DFT results

Crystal	Symmetry	System	Method	Remark	Magnetic moment [μB per atom]
HoCoC	P42/mmc	at 5 GPa	PBEsol	-	1.4
Ni7Ta	Fm-3m	uniaxial strain ε = -1.5% along [110]	PBEsol	doubtful	0.1
PdMn2Cr	Fm-3m	-	LDA (VWN)	doubtful	1.1
GdSH	P4/nmm	at 2 GPa	BEEF-vdW	-	2.3
Ag3V	P63/mmc	-	rSCAN	-	0.0
TiNiSi-type CoMnSi	-	+1% (001) biaxial strain	AM05	-	1.1
Sr3Ru2O7	I4/mmm	+2% biaxial strain in the (110) plane, other dimensions held	PBEsol	-	0.3
Np2KTe6	Immm	+2% (001) biaxial strain	vdW-DF2	doubtful: the k-mesh, or the interpolation on it, may be too coarse	0.7
RhCuAg2Co2	C2/m	-	HSEsol	-	0.8
Ni8Co2Rh	C2/m	-	vdW-DF-cx	-	0.8
NiCo10Fe	Pmm2	at a pressure of 15 GPa	r²SCAN	-	1.7
UAu2	P6/mmm	-	HISS	not the ground state; doubtful: it relaxed to a cell whose proportions differ from the given one's by over 8%	0.8
Ni5B2	Cmmm	spins ferromagnetic	HSE06	-	0.4
CaMnO2	P4/mmm	on the lattice of CaFeO2	optB88-vdW	-	0.9
RuCrTi2	Fm-3m	-	PBEsol	-	0.4
Ni9FeHf2	P4/mmm	-	HSE06	-	0.5
CrCa2O4	I4/mmm	alternating spin-up and spin-down (001) planes	PBEsol	-	0.0
ZnMnF4	P-1	-	r2SCAN+rVV10	not the ground state	0.8
wolframite-type MnMoO4	P2/c	-2.25% biaxial strain in the (001) plane, other dimensions held	MS-PBEl	-	0.8
UO2Br	Cmcm	+2.4% uniaxial strain along [100], other dimensions held	r2SCAN+D3(BJ)	-	0.2
MnSiN2	P63/mmc	with the lattice vectors of MnCN2	PBEsol	-	0.7
NiPd3Fe3Mn	Pmm2	at a pressure of 4 GPa	r²SCAN	-	1.9
Cu3Pt2Co	Pmmm	-	PBEsol	-	0.4
MnCoNi6	Pmm2	+0.75% uniaxial strain along [001]	PBEsol	-	1.1
ZrMnIrSn	F-43m	on the lattice of TiMnIrSn	optB88-vdW+SOC	-	0.0
CrTeBr	C2/m	-	LDA	-	1.0
AlRuSr2Se6	Fm-3m	-	OFR2	-	0.2
MgY5Mn3Ni3	Imm2	-	HISS	-	1.2
zinc-blende VS	-	-	TPSS	-	1.2
RuCuCe2Si2	P-4m2	(001) in-plane biaxial strain of +1.5%, no out-of-plane cell relaxation	r²SCAN	-	0.5
Rh3Co8	C2/m	-	BEEF-vdW	-	1.4
WCrZr2N4	C2/m	-	r²SCAN	-	0.4